Calculated properties

| Compound | System | Method | Remark | ΔH(298 K) relative to separated reactants [kJ/mol] |
|---|---|---|---|---|
| the reactant complex of the gas-phase oxygen transfer Ru(cymene) + N2O → RuO(cymene) + N2 | triplet; cymene: p-cymene | PW6B95-D3(BJ)//ωB97X-D3(BJ) (ωB97X-V for some structures) | not checked against measurements | -78.6 |
| Ta(NH$_2$)$_3$Cl$_2$···NH$_3$ precursor complex on the gas-phase protolysis pathway to Ta(NH$_2$)$_4$Cl + HCl | 2S+1 = 1 | r²SCAN-D4//ωB97X-D3(BJ) | not checked against measurements | -78.0 |
| reactant complex (RC) for TaBr$_5$ + HN(CH$_3$)$_2$ → Ta(N(CH$_3$)$_2$)Br$_4$ + HBr (protolysis, gas phase) | 2S+1 = 1 | r²SCAN-D4//ωB97X-D3(BJ) | not checked against measurements | -113.0 |
| product-complex minimum on the gas-phase potential energy surface for the protolysis PtF$_5$I + HI → PtF$_4$I$_2$ + HF | S = 1 | PBE0-D3(BJ)//ωB97X-D3(BJ) | not checked against measurements; strong spin-orbit coupling is left out | -213.0 |
| an intermediate of the gas-phase abstraction MoI4 + CH3 → MoI3 + CH3I | quartet, with both the old and the new bonds, off the path | PBE0-D3(BJ)//ωB97X-D3(BJ) | not checked against measurements | -51.2 |
| Ta(NH$_2$)$_3$F$_2$···NH$_3$ precursor complex on the gas-phase protolysis pathway to Ta(NH$_2$)$_4$F + HF | 2S+1 = 1 | ωB97M-V//ωB97X-D3(BJ) | not checked against measurements | -57.8 |
| reactant complex of the gas-phase addition Nb((CH3)3CN)(N(CH3)2)3 + N2H4 → Nb((CH3)3CNH)(N(CH3)2)3(NH2NH) | 2S+1 = 1 | ωB97M-V//ωB97X-D3(BJ) | not checked against measurements | -37.2 |
| reactant complex of the gas-phase protolysis WHCp2Cl + HCl → WCp2Cl2 + H2 | 2S+1 = 1 | ωB97M-V//ωB97X-D3(BJ) | not checked against measurements | -33.7 |
| HfF$_4$···CH$_3$SH precursor complex on the gas-phase protolysis pathway to Hf(CH$_3$S)F$_3$ + HF | 2S+1 = 1 | PBE0-D3(BJ)//ωB97X-D3(BJ) | not checked against measurements | -57.9 |
| reactant complex of the gas-phase abstraction Hf(N(CH3)2)3Cp + OH → Hf(CH3NCH2)(N(CH3)2)2Cp + H2O | doublet state | PW6B95-D3(BJ)//ωB97X-D3(BJ) | not checked against measurements | -222.2 |
| reactant complex of the gas-phase ligand exchange Rh(EtCp)(chd) + AlH3 → RhH(chd) + AlH2(EtCp) | singlet; chd: 1,3-cyclohexadiene | PW6B95-D3(BJ)//ωB97X-D3(BJ) | not checked against measurements | -58.1 |
| an intermediate of the gas-phase ligand exchange TiI4 + Ga(CH3)3 → Ti(CH3)I3 + Ga(CH3)2I | singlet, with both the old and the new bonds | r²SCAN-D4//ωB97X-D3(BJ) | not checked against measurements | 10.6 |
| reactant complex of the gas-phase oxidative addition Rh(C2H4)(acac) + CH3OH → RhH(C2H4)(CH3O)(acac) | singlet; acac: acetylacetonate | PBE0-D3(BJ)//ωB97X-D3(BJ) | not checked against measurements | -96.3 |
| reactant complex of the gas-phase oxidative addition Rh(C2H4)(acac) + PH3 → RhH(C2H4)(acac)(PH2) | singlet; acac: acetylacetonate | PW6B95-D3(BJ)//ωB97X-D3(BJ) | not checked against measurements | -167.8 |
| intermediate in the gas-phase exchange of ligands between ReCl$_5$ and AlI$_3$ to give ReCl$_4$I and AlClI$_2$ | spin multiplicity 3, containing both old and new bonds | r²SCAN-D4//ωB97X-D3(BJ) | not checked against measurements; strong spin-orbit coupling is left out | -89.9 |
| Ta(NH$_2$)$_2$Cl$_3$···NH$_3$ precursor complex on the gas-phase protolysis pathway to Ta(NH$_2$)$_3$Cl$_2$ + HCl | 2S+1 = 1 | PW6B95-D3(BJ)//ωB97X-D3(BJ) | not checked against measurements | -95.3 |
| product complex of the gas-phase ligand exchange SiH(CH3)2(N(CH3)2) + Al(CH3)3 → Si(CH3)3(N(CH3)2) + AlH(CH3)2 | 2S+1 = 1 | r²SCAN-D4//ωB97X-D3(BJ) | not checked against measurements | -111.1 |
| complex of ZrClF$_3$ with TiCl$_3$F formed when ZrF$_4$ and TiCl$_4$ exchange ligands in the gas phase | 2S+1 = 1 | PBE0-D3(BJ)//ωB97X-D3(BJ) | not checked against measurements | -43.7 |
| the product complex of the gas-phase ligand exchange Hf(N(CH3)2)4 + Si2H6 → HfH(N(CH3)2)3 + CH3N(CH3)SiH2SiH3 | singlet | PBE0-D3(BJ)//ωB97X-D3(BJ) | not checked against measurements | -3.6 |
| an intermediate of the gas-phase ligand exchange VOCl3 + Al(C2H5)3 → VO(C2H5)Cl2 + Al(C2H5)2Cl | singlet, whose only reacting bonds are the old V-Cl and the new V-C | ωB97M-V//ωB97X-D3(BJ) | not checked against measurements | -51.6 |
| reactant complex (RC) for YCl$_3$ + (CH$_3$)$_3$CNH$_2$ → Y((CH$_3$)$_3$CNH)Cl$_2$ + HCl (protolysis, gas phase) | 2S+1 = 1 | PW6B95-D3(BJ)//ωB97X-D3(BJ) | not checked against measurements | -161.6 |
| product adduct in the gas-phase ligand-exchange reaction of RuCl₄ with Zn(C₂H₅)₂ to give Ru(C₂H₅)Cl₃ and Zn(C₂H₅)Cl | spin singlet | ωB97M-V//ωB97X-D3(BJ) | not checked against measurements; a ground state's spin is unsure | -241.7 |
| an intermediate of the gas-phase ligand exchange Rh(C2H4)2(acac) + SiH3N(CH3)2 → Rh(N(CH3)2)(C2H4)2 + SiH3OC(CH3)(CHC(CH3)(O)) | singlet, with both the old and the new bonds; acac: acetylacetonate | r²SCAN-D4//ωB97X-D3(BJ) | not checked against measurements | 34.0 |
| the product complex of the gas-phase reaction MoH2Cp2 + Si(OH)3(Si(OH)3) → MoH(Si(OH)3)Cp2 + SiH(OH)3 | singlet; second reactant: a molecular model of an oxygen vacancy, which is an Si-Si bond; surface modeled: silica | r²SCAN-D4//ωB97X-D3(BJ) | not checked against measurements | -101.2 |